Computed values

According to rVV10, CO2 (space group P42/mnm) (at 3 GPa) (remark: doubtful: two programs disagree under rVV10) has a mean electron effective mass of 0.82 m_e.
At the HSE06 hybrid DFT level, Mo4AlSn (space group I422) shows a formation energy of 0.34 eV/atom.
According to r2SCAN meta-GGA, Ag2CoSiTe4 (space group I-42m) (+0.8% (001) biaxial strain) has a volume of 29.4 Å³/atom.
According to DFT-LDA, Mo4IrRhCu2 (space group P4/mmm) has a volume of 13.7 Å³/atom.
At the N12 level, C4H5IN2O (space group P-1) (biaxially strained by -4.5% in the (010) plane, cell otherwise fixed) shows a hole mass (harmonic mean over directions) of 2.654 m_e.
At the HSE06 hybrid DFT level, Sr2MnWO6 (space group P21/c) (+0.8% (100) biaxial strain) (remark: not the ground state) shows a calculated band gap of 2.63 eV.
At the r²SCAN+rVV10 level, Ti4MoGa (space group P4/mcc) (remark: doubtful: it includes the strain energy of another functional's geometry) shows a formation energy of -0.07 eV/atom.
According to DFT-LDA, Mg2Sc2S3Te2 (space group P-3m1) (remark: doubtful) has a hole mass (harmonic mean over directions) of 1.081 m_e.
At the optB88-vdW level, MnIrCoPb (space group F-43m) shows a calculated band gap of 0.00 eV.
At the r²SCAN+rVV10 level, Ti3V2N4 (space group C2/m) (pressure: 4 GPa) shows a density of states within about 0.2 eV of the Fermi level of 0.266 states/eV per atom.
At the DFT-LDA level, NiGe (space group P213) (remark: doubtful: it includes the strain energy of another functional's geometry) shows a formation energy of -0.23 eV/atom.
According to DFT-LDA, VSnPtSe6 (space group P3m1) (remark: doubtful: it includes the strain energy of another functional's geometry) has a formation energy of -0.41 eV/atom.